crystal  space group  functional  remark  average altermagnetic spin splitting (HSE06) [eV]
SrMn2GaAsO3  I4mm  a test of r2SCAN's magnetic order (no splitting calculated)  not an altermagnet  0.000
GaV2O4  I41/amd  DFT-HSE06  -  0.196